Calculated properties

We ran LDA on VMnCoNi [No. 47] and found that its volume is 10.4 Å³/atom. When CuAgGa2Se4 [No. 39] is calculated with HSE06 (remark: doubtful), the theoretical band gap is 0.38 eV. We ran HSE06 on Mg3Hg2SeTe4 [No. 160] (lattice fixed to that of Cd3Hg2SeTe4) and found that its theoretical smallest direct gap is 1.097 eV. We ran PBEsol on Fe6GaGe [No. 123] and found that its lattice constant a is 3.593 Å, its lattice constant c is 7.194 Å, its density is 8.537 g/cm³, its mean distance to the nearest neighbour is 2.539 Å, its shortest distance from Fe to its first shell of neighbours is 2.539 Å and its longest distance from Fe to its first shell of neighbours is 2.545 Å.